AgTiZr2N [P4/mmm] | DFT (r2SCAN) | average Bader volume of Zr: 15.3 Å³ | average Bader volume of Ti: 12.8 Å³ | average Bader volume of Ag: 27.4 Å³ | average Bader volume of N: 12.3 Å³
RhMo3Nb4 [Pmmm] | DFT (r2SCAN) | average Bader volume of Nb: 14.6 Å³ | average Bader volume of Mo: 18.0 Å³ | average Bader volume of Rh: 19.4 Å³
ordered In0.25Al0.75BO3 [R32] | DFT (r2SCAN) | average Bader volume of In: 12.1 Å³ | average Bader volume of Al: 3.2 Å³ | average Bader volume of B: 1.4 Å³ | average Bader volume of O: 12.4 Å³
Ca3SiO4Cl2 [P21/c] | DFT (r2SCAN) | average Bader volume of Ca: 12.8 Å³ | average Bader volume of Si: 2.8 Å³ | average Bader volume of O: 15.9 Å³ | average Bader volume of Cl: 29.8 Å³